Computed values

Within rVV10, the (010) surface of ZrTiSi2 [P21/m] (5.6 Å film) is found to have an electronic density of states near the Fermi level (within about 0.2 eV) of 0.537 states/eV per atom.
Within r2SCAN+SOC, the (100) surface of alpha-ThSi2-type LaSi2 [I41/amd] (6.4 Å film) is found to have an electronic density of states near the Fermi level (within about 0.2 eV) of 0.603 states/eV per atom.
copper thiogallate (CuGaS2) [Pmn21] was studied in PW91, where its electronic density of states near the Fermi level (within about 0.2 eV) equals 0.024 states/eV per atom.
Within optB88-vdW, an ordered PtGe0.5Si0.5(100) slab [Pmma] (d_slab = 9.8 Å) is found to have an electronic density of states near the Fermi level (within about 0.2 eV) of 0.203 states/eV per atom.
a TiZrN(010) slab [Cmmm] (d_slab = 15.4 Å) was studied in DFT-PBE, where its electronic density of states near the Fermi level (within about 0.2 eV) equals 0.833 states/eV per atom.
The (101) surface of CoSn2 [I4/mcm] (10.2 Å film) was studied in DFT-PBEsol, where its electronic density of states near the Fermi level (within about 0.2 eV) equals 0.745 states/eV per atom.
The (100) surface of CuMnAs [P4/nmm] (8.9 Å film) was studied in DFT-PBEsol (remark: not the ground state), where its electronic density of states near the Fermi level (within about 0.2 eV) equals 0.632 states/eV per atom, its spin polarisation near the Fermi level equals -9.34 % and its largest local spin magnetic moment μ_spin equals 3.130 μ_B.
Within DFT-PBEsol, the (100) surface of Ni2GeSi [P21] (9.2 Å film) is found to have an electronic density of states near the Fermi level (within about 0.2 eV) of 0.379 states/eV per atom.